[HSE06] hexagonal titanium tin nitride (Ti₂SnN) (space group P6₃/mmc, hexagonal), (11-20)-oriented surface, 7.8 Å film: mean density of states in a window of roughly ±0.2 eV centred on E_F = 0.362 states/eV per atom